## BaSr, (10-10) film, about 11 Å thick
HSEsol results
work function φ: 2.45 eV

## Sr3Cu2Ga7 (space group C2/m), (100) surface, 9.1 Å film
optB88-vdW results
work function φ: 2.84 eV

## W6Ag, (110)-oriented film, film thickness ~8 Å, {521}-oriented with respect to the parent cubic axes, Ta in place of the outermost W
r²SCAN results
work function φ: 3.68 eV

## monoclinic NaMn3O6(100) slab (space group C2/m, #12), 9.4 Å slab
LDA+U results
work function φ: 6.40 eV

## monoclinic CuIn2Sb2(001) slab (space group P21/c, #14), 5.6 Å slab
rev-vdW-DF2 results
work function φ: 4.07 eV

## monoclinic TiMoReS6 (space group Cm, #8), free-standing 2D crystal, 2-layer-thick film
LDA results
work function φ: 5.74 eV

## TiMoAl4 (space group Imma), (001) surface, 12.1 Å film
GGA-PBEsol results
work function φ: 4.30 eV

## C49 ZrSi2(100) slab, 9.2 Å slab
HSE12s results
work function φ: 4.50 eV
experiment: ZrSi2 (Cmcm): work function 4.1 eV

## ScGa (space group Cmcm), (100) surface, 7.9 Å film
GGA-PBEsol results
work function φ: 3.52 eV

## Ti2MnIn (space group P4/mmm), (110) surface, 8.5 Å film
WC results
work function φ: 4.15 eV

## Pd3V2S8, P substituting for S (3-fold site) in a sheet, 12.5% P
r²SCAN results
remark: doubtful
work function φ: 6.61 eV

## Hf5AlPb2, (101) film, about 7 Å thick, with Bi for the outermost Pb
HSE results
work function φ: 3.59 eV

## Mg2NiGa3, (010)-oriented film, ~8 Å thick, indexed on the ordered crystal's axes, outermost Mg replaced by In
r²SCAN results
remark: doubtful
work function φ: 4.18 eV

## Ru2CoCuAl4, (110)-oriented film, thickness ≈ 8 Å, Ni substituted for the outermost Al
r²SCAN results
remark: doubtful
work function φ: 4.83 eV

## tetragonal LaIrPtSi2(100) slab (space group P4/nmm, #129), 6.3 Å slab
GGA-PBEsol results
work function φ: 4.07 eV

## MoNiCu (space group P-6m2), (11-20) surface, 10.2 Å film
HSE results
work function φ: 4.64 eV

## cubic TiAl3(111) slab, 6.8 Å slab
GGA-PBEsol results
work function φ: 4.59 eV

## hexagonal PdAu3Cu2In3(10-10) slab (space group P-62m, #189), 13.2 Å slab
r²SCAN+SOC results
work function φ: 4.78 eV

## tetragonal AuCuIn4(101) slab (space group P4/mmm, #123), 7.4 Å slab
GGA-PBEsol results
work function φ: 4.03 eV

## orthorhombic HfNb2TiO8(010) slab (space group Cmm2, #35), 10.1 Å slab
GGA-PBEsol results
work function φ: 4.11 eV

## orthorhombic TaRhGe(010) slab (space group Pnma, #62), 3.8 Å slab
rev-vdW-DF2 results
work function φ: 4.68 eV

## ZrB2, (10-11)-oriented film, approximately 13 Å thick
vdW-DF3-opt1 results
work function φ: 4.33 eV

## bcc Au(311) slab, 12.2 Å slab
r²SCAN+SOC results
work function φ: 5.29 eV
experiment: Au (phase not stated): work function 5.1 eV (typical value, very clean surface)

## monoclinic Sr2In2Al(100) slab (space group C2/m, #12), 10.4 Å slab
r²SCAN+rVV10 results
work function φ: 3.14 eV

## trigonal Zr2TaSiC4(11-20) slab (space group P3m1, #156), 5.1 Å slab
GGA-PBEsol results
remark: doubtful: this method may have relaxed the cell to another structure than the given one
work function φ: 3.61 eV

## CaPdBi (space group Pnma), (100) surface, 11.1 Å film
HSE results
remark: doubtful: the cells may differ in a second way, such as a distortion that only some of them made, so their differences needn't come from the stated change
work function φ: 3.91 eV

## monoclinic Au4Ag5In(100) slab (space group C2/m, #12), 7.2 Å slab
GGA-PBEsol results
work function φ: 4.47 eV

## Mg2Sc2Cu (space group I4/mmm), (110) surface, 6.9 Å film
GGA-PBEsol results
work function φ: 3.42 eV

## tetragonal B3N2As(100) slab (space group I-4m2, #119), 8.5 Å slab
PBEsol+D3(BJ) results
remark: doubtful
work function φ: 4.07 eV

## hexagonal Cu3Ge(10-10) slab (space group P63/mmc, #194), 13.6 Å slab
HSE results
work function φ: 4.59 eV
experiment: Cu3Ge (ε1, orthorhombic, Pmmn): work function 4.47 eV (film, epitaxial on c-plane sapphire, average, calibrated against HOPG, KPFM)

## cubic Ca3Cu4Ga4(100) slab (space group I-43m, #217), 11.2 Å slab
vdW-DF3-opt1 results
work function φ: 4.34 eV

## LaNi2Ga, (10-10)-oriented film, ~11 Å thick, indexed on the ordered crystal's axes, outermost La replaced by Y
GGA-PBEsol results
work function φ: 3.82 eV